rhombohedral Co$_3$Zn$_2$Ge$_2$ (space group R-3m), Pd$_\text{Co}$ defect (11-fold site), 1/12 substitution by r2SCAN+rVV10 → electronic density of states near the Fermi level (within about 0.4 eV) 0.589 states/eV per atom